Computed values

| Formula | Case | Method | Remark | Average anion displacement during polarization switching, measured against the cations [angstrom] | Effective anion charge averaged over the switching path [e] |
|---|---|---|---|---|---|
| polar o-HfO2 with 6.25% of the cations replaced by Cd and 3.12% of the O sites left vacant as compensation | zero stress, single Hf30Cd2O62 SQS, homogeneous polarization switching via Pbcm, O ions crossing the cation planes | r²SCAN+rVV10 | - | 0.679 | -2.01 |
| Hf-doped wurtzite AlN with Hf on 6.25% of cation sites and charge-compensating vacancies on 2.08% of cation sites | stress-free, single Al44Hf3N48 special quasirandom structure, collective polarization reversal through the hexagonal-BN-like intermediate | r²SCAN+rVV10 | - | 1.150 | -2.96 |
| polar orthorhombic (Pca21) Hf0.5Zr0.5O2 with Ga on 6.25% of the cation sites, Sc on 6.25% of the cation sites and compensating vacancies on 3.12% of the O sites | stress-free, one quasi-random Hf14Zr14Ga2Sc2O62 cell, uniform polarization reversal with oxygen crossing the cation planes, through Pbcm | r²SCAN+rVV10 | a more distorted form of the stress-free polar phase is lower; includes an atom's hop to another site | 0.785 | -2.02 |
| Mg and Ta co-doped wurtzite AlN (25% and 12.5% of cation sites, respectively) | (0001) thin film, in-plane biaxial strain 0%, one Al30Mg12Ta6N48 quasirandom supercell, homogeneous ferroelectric switching along the path through the planar h-BN-like configuration | r²SCAN+rVV10 | - | 1.147 | -3.01 |
| Ce-alloyed polar Pca2₁ ZrO2 with Ce on 6.25% of cation sites | biaxially strained (+2%) (111) film, single Zr30Ce2O64 SQS, coherent polarization reversal through the tetragonal structure | r²SCAN+rVV10 | the tetragonal structure is distorted | 0.504 | -1.95 |
| polar orthorhombic (Pca21) Hf0.5Zr0.5O2 with Ge on 6.25% of the cation sites | (001) film at +1% biaxial strain, one quasi-random Hf15Zr15Ge2O64 cell, uniform polarization reversal with oxygen crossing the cation planes, through Pbcm | r²SCAN+rVV10 | - | 0.811 | -2.06 |
| Ti-alloyed polar Pca2₁ ZrO2 with Ti on 6.25% of cation sites | (001) film with εxx = εyy = 0% in the film plane, one Zr30Ti2O64 SQS supercell, homogeneous reversal, former spacer layers carrying the polarization afterwards and former polar layers acting as spacers | r²SCAN+rVV10 | - | 0.557 | -1.97 |
| polar orthorhombic (Pca21) ZrO2 with Sc on 6.25% of the cation sites and compensating vacancies on 1.56% of the O sites | (001) film at +1% biaxial strain, one quasi-random Zr30Sc2O63 cell, uniform polarization reversal with the polar and spacer layers swapping roles | r²SCAN+rVV10 | - | 0.519 | -1.93 |
| Te-alloyed polar Pca2₁ Hf0.5Zr0.5O2 with Te on 12.5% of cation sites | zero stress, single Hf14Zr14Te4O64 SQS, homogeneous polarization switching via Pbcm, O ions crossing the cation planes | r²SCAN+rVV10 | - | 0.737 | -2.17 |
| polar o-Hf0.5Zr0.5O2 with 6.25% of the cations replaced by Ga and 1.56% of the O sites left vacant as compensation | (111) film with εxx = εyy = 0% in the film plane, one Hf15Zr15Ga2O63 SQS supercell, homogeneous reversal, former spacer layers carrying the polarization afterwards and former polar layers acting as spacers | r²SCAN+rVV10 | - | 0.485 | -1.95 |
| orthorhombic Pca2₁ HfO2 | film orientation (111), biaxial strain 0%, switching mode uniform, path via Pbcm with O through the cation planes | r²SCAN+rVV10 | - | 0.689 | -2.04 |
| polar o-Hf0.5Zr0.5O2 with 6.25% of the cations replaced by Sc and 1.56% of the O sites left vacant as compensation | (001) film with εxx = εyy = -2% in the film plane, one Hf15Zr15Sc2O63 SQS supercell, homogeneous reversal, former spacer layers carrying the polarization afterwards and former polar layers acting as spacers | r²SCAN+rVV10 | - | 0.565 | -2.04 |
| orthorhombic Pca2₁ Hf0.5Zr0.5O2 | biaxially strained (-2%) (001) film, single Hf16Zr16O64 SQS, coherent polarization reversal through the tetragonal structure | r²SCAN+rVV10 | - | 0.606 | -2.03 |
| polar orthorhombic (Pca21) HfO2 with Al on 12.5% of the cation sites and compensating vacancies on 3.12% of the O sites, with the dopants filling adjacent cation planes in turn, normal to the polar phase's c axis | stress-free, Hf28Al4O62 cell, uniform polarization reversal with the polar and spacer layers swapping roles | r²SCAN+rVV10 | - | 0.399 | -1.91 |
| polar o-HfO2 with 3.12% of the cations replaced by Ca and 1.56% of the O sites left vacant as compensation | (001) film with εxx = εyy = -1% in the film plane, one Hf31CaO63 SQS supercell, homogeneous reversal, former spacer layers carrying the polarization afterwards and former polar layers acting as spacers | r²SCAN+rVV10 | - | 0.558 | -1.99 |
| ZrO2 in the polar orthorhombic Pca2_1 structure with Si replacing 6.25% of the cations, the dopants filling adjacent (001) cation planes of the polar phase in turn | Zr30Si2O64 simulation cell under stress-free conditions, homogeneous 180° switching with the roles of the ferroelectric and spacer layers reversed | r²SCAN+rVV10 | - | 0.434 | -1.97 |